clean Mo(110), reaction C3H9Si* → CH3* + C2H6Si* at a full inhibitor layer of (diethylamino)trimethylsilane (bound by SiMe3(NEt2) → C4H10N* + SiC3H9*; 1.3 per nm²), 1.54 nm² cell | transition-state theory on r2SCAN+rVV10 (remark: this method missed its lab check on layers' densities and losses; with estimated vibrations) | Arrhenius activation energy for the forward reaction (250 °C) 0.45 eV | log10 of the forward pre-exponential factor (in s⁻¹) at 250 °C 13.1 | log10 of the forward rate coefficient in s⁻¹ at 250 °C 8.7 | base-10 logarithm of the per-site forward rate in s⁻¹ at 250 °C, assuming no reverse reaction 8.7
clean Ru(0001), reaction C2H5S* → C2H5* + S* at a full inhibitor layer of diethyl sulfide (bound by Et2S → C2H5S* + C2H5*; 2.5 per nm²), 1.57 nm² cell | transition-state theory on rev-vdW-DF2//r2SCAN+rVV10 (remark: r2SCAN+rVV10 missed its lab check on layers' densities and losses; with estimated vibrations) | Arrhenius activation energy for the forward reaction (250 °C) 0.50 eV | log10 of the forward rate coefficient in s⁻¹ at 250 °C 8.4 | base-10 logarithm of the per-site forward rate in s⁻¹ at 250 °C, assuming no reverse reaction 8.4
clean TiN(100), reaction C2H5S* → C2H4 + S* + H* at a full inhibitor layer of diethyl sulfide (bound by Et2S → C2H5S* + C2H5*; 2.2 per nm²), 1.78 nm² cell | transition-state theory on r2SCAN+rVV10 (remark: this method missed its lab check on layers' densities and losses; with estimated vibrations) | Arrhenius activation energy for the forward reaction (250 °C) 1.92 eV | log10 of the forward pre-exponential factor (in s⁻¹) at 250 °C 13.5 | log10 of the forward rate coefficient in s⁻¹ at 250 °C -5.0 | common logarithm of the rate coefficient for the reverse process (per second) at 250 °C 8.8 | Ea for desorption of the gaseous product (Arrhenius, 250 °C) 0.42 eV | log10 of the prefactor of desorption of the gaseous product in s⁻¹ at 250 °C 15.6
non-crystalline HfO2 with 6.7 surface OH groups per square nanometer, reaction C7H5O2* + H* → PhCOOH at a full inhibitor layer of benzoic acid (bound by PhCOOH + OH* → C7H5O2* + H2O; 5.0 per nm²), 1.19 nm² cell | transition-state theory on HSE06-D3(BJ)//r2SCAN+rVV10 (remark: r2SCAN+rVV10 missed its lab check on layers' densities and losses; one patch of a glass that a learned potential made) | Arrhenius activation energy for the forward reaction (250 °C) 0.79 eV | log10 of the forward rate coefficient in s⁻¹ at 250 °C 6.0 | common logarithm of the rate coefficient for the reverse process (per second) at 250 °C 11.8 | Ea for desorption of the gaseous product (Arrhenius, 250 °C) 1.01 eV | log10 k_des (k_des in s⁻¹) for the gaseous product at 250 °C 9.3
bare W(110), reaction C2H6Si* → CH3* + CH3Si* at a full inhibitor layer of dichlorodimethylsilane (bound by SiMe2Cl2 → SiC2H6* + 2 Cl*; 2.0 per nm²), 1.48 nm² cell | transition-state theory on r2SCAN+rVV10 (remark: this method missed its lab check on layers' densities and losses; other bonds change too; with estimated vibrations) | Arrhenius activation energy for the forward reaction (250 °C) 0.43 eV | log10 of the forward pre-exponential factor (in s⁻¹) at 250 °C 13.2 | log10 of the forward rate coefficient in s⁻¹ at 250 °C 9.1 | base-10 logarithm of the per-site forward rate in s⁻¹ at 250 °C, assuming no reverse reaction 9.1